When AgAl₄RhY₂ (space group Amm2) is calculated with HISS+SOC, the calculated band gap is 0.00 eV.
We ran HISS on CuHfZr₂ (space group P4/mmm) and found that its DOS near E_F (about ±0.2 eV) is 0.524 states/eV per atom and its average Fermi velocity is 3.118 10⁵ m/s.
We ran MGGAC on Cd₃SeTe₅Zn₃ (space group P3m1) (under uniaxial strain of +3% in the [0001] direction) and found that its calculated band gap is 1.34 eV.
When Cs2ThBrCl4I (space group I4mm) is calculated with PBEsol, the ΔE_f is -2.07 eV atom⁻¹.
We ran HSE06 on AgInMgPt (space group F4̄3m) and found that its V/N is 17.6 Å3/atom.
We ran PET-MAD-S 1.6 (machine-learned potential) on GaInF4 (space group C2/c) and found that its bulk modulus is 43 GPa.
We ran r2SCAN on AsKLi₂ (space group Pmmn) and found that its ΔE_f is -0.72 eV atom⁻¹.
When KNaCuAs (space group Ama2) is calculated with B1WC, the calculated band gap is 1.65 eV.
We ran rVV10 on HfSe₃TeV (space group P3m1) and found that its bulk modulus is 36 GPa.
We ran HISS on NaO₄Se (space group P1̄) and found that its calculated min. direct gap is 6.979 eV, its polycrystalline shear modulus in the Voigt-Reuss-Hill approximation is 15.69 GPa, its polycrystalline Young's modulus (Hill) is 40.06 GPa, its Poisson's ratio (Voigt–Reuss–Hill average) is 0.276, its longitudinal sound velocity v_l (polycrystalline) is 3.976 km/s and its polycrystalline transverse sound velocity is 2.210 km/s.
When Pt₂RuV (space group P4/mmm) is calculated with PBEsol, the elastic constant C12 is 228.6 GPa, the elastic constant C13 is 203.8 GPa, the elastic constant C33 is 469.1 GPa, the elastic constant C44 is 207.8 GPa, the largest local magnetic moment (spin contribution) is 0.364 μB and the Poisson's ratio (Voigt–Reuss–Hill average) is 0.259.
When Au2GeSSe2 (space group Imm2) is calculated with r2SCAN, the density is 7.517 g/cm³, the average nearest-neighbor distance ⟨d_NN⟩ is 2.407 Å, the lattice constant a is 4.096 Å, the lattice parameter b is 12.19 Å, the unit-cell edge length c is 5.811 Å and the mean distance d_avg of the 4 nearest atoms from the Au site is 2.606 Å.
When AsGa₄NP₂ (space group Amm2) is calculated with v2-sregTM, the DOS near E_F (about ±0.2 eV) is 0.073 states/eV per atom.
We ran r2SCAN on CdF₆Si (space group R3̄) (remark: without LO-TO splitting) and found that its ω_max(Γ) is 710 cm-1.
We ran PET-OMAD-S (machine-learned potential) on C₃Si₂Zr (space group Imm2) and found that its wavenumber of the lowest-lying optical phonon at the Brillouin zone centre (negative if imaginary) is 195.2 cm-1.
When InV₂ (space group I4/mmm) (-1% (001) biaxial strain) is calculated with r2SCAN+SOC, the V/N is 15.7 Å3/atom.
When Cs₂F₆LiNa₃ (space group C2) is calculated with PBEsol (remark: doubtful), the orientationally averaged effective hole mass (harmonic average) is 2.100 m₀.
When BaHfS₃ (barium hafnium sulfide) (space group C2/m) is calculated with HSE06, the ΔE_f is -2.01 eV atom⁻¹.
We ran PET-OMat-S (machine-learned potential) on BCFe₂Y₂ (space group Imma) and found that its bulk modulus is 79 GPa.
We ran rVV10 on BaO4Br2 (space group Ccce) and found that its wavenumber of the lowest-lying optical phonon at the Brillouin zone centre (negative if imaginary) is 48.83 cm-1.
When AlB₂FeO₆ (space group R3̄) is calculated with HISS (remark: not the ground state), the net magnetic moment μ is 0.50 μB per atom.
We ran HSE12s on NiRhZn₄ (space group I4/mmm) and found that its wavenumber of the lowest-lying optical phonon at the Brillouin zone centre (negative if imaginary) is 44.24 cm-1.
We ran SevenNet-0 (machine-learned potential) on Co₅NbTi₄ (space group P4/mmm) and found that its polycrystalline shear modulus in the Voigt-Reuss-Hill approximation is 18.12 GPa, its polycrystalline Young's modulus (Hill) is 52.43 GPa, its elastic constant C11 is 174.2 GPa, its elastic constant C12 is 159.5 GPa, its elastic constant C13 is 159.4 GPa and its elastic constant C33 is 183.8 GPa.
When Cu₂NiP₄PtSr₄ (space group Imm2) is calculated with r2SCAN, the mean Pt–neighbor distance (3 nearest neighbors) is 2.415 Å.
When Ga₂Ni₂Sn (space group P3̄m1) (-3% (0001) biaxial strain) is calculated with HSE03, the wavenumber of the lowest-lying optical phonon at the Brillouin zone centre (negative if imaginary) is 123.3 cm-1.
We ran r2SCAN+rVV10 on Au4CaSb2 (space group R-3m) and found that its V/N is 22.0 Å3/atom.
When InTaO₄ (indium orthotantalate) (space group Cmmm) (shear strain of +1.5% between the [010] and [100] directions) is calculated with HISS, the calculated band gap is 4.98 eV.
When BaBiO₃ (barium bismuth oxide) (space group R3) is calculated with HSE06, the calculated min. direct gap is 3.023 eV.
We ran r2SCAN+D4 on AgAlS₂ (silver thioaluminate) (space group Pna2₁) (under 2 GPa) and found that its static ε_r is 7.4.
When Ge₃HfS₂Se₆ (space group Pm) is calculated with r2SCAN+D3(BJ), the wavenumber of the lowest-lying optical phonon at the Brillouin zone centre (negative if imaginary) is 20.02 cm-1.
We ran TASK on AgAt₄In (space group I4̄) (+1.6% (001) biaxial strain) and found that its calculated band gap is 2.43 eV.
When Cu₃Ga₂O₆Sc (space group C2/m) is calculated with PET-MAD-S 1.6 (machine-learned potential), the polycrystalline shear modulus in the Voigt-Reuss-Hill approximation is 59.17 GPa, the polycrystalline Young's modulus (Hill) is 157.9 GPa, the maximum zone-centre vibrational frequency of the computational cell is 702.6 cm-1, the mixing energy relative to ScCuO₂ and GaCuO₂ in the R3̄m structure is 26.69 meV/atom, the Poisson's ratio (Voigt–Reuss–Hill average) is 0.334 and the longitudinal sound velocity v_l (polycrystalline) is 6.476 km/s.